Computed values

## trigonal Ba2H3Br [P-3m1], under +3% shear between [11-20] and [1-100]
PBE0 results
theoretical band gap: 3.79 eV

## monoclinic Ba2LaZrO6 [C2/m], 4 GPa
SCAN+rVV10 results
theoretical band gap: 0.00 eV

## orthorhombic Y2Se3 [Fddd]
PBEsol results
theoretical band gap: 1.13 eV

## trigonal Cd3Be3S2Se4 [P3m1]
WC results
theoretical band gap: 1.01 eV

## rhombohedral TeSe2 [R-3m], under uniaxial strain of +1% in the [1-100] direction
LDA results
theoretical band gap: 0.00 eV

## monoclinic VNb2N3 [Cm], lattice fixed to that of TaNb2N3
BEEF-vdW results
theoretical band gap: 0.00 eV

## cubic TaCu3 [Pm-3m]
HSE12 results
theoretical band gap: 0.00 eV

## CuHg2GaTe3S [P1]
PBEsol results
theoretical band gap: 0.00 eV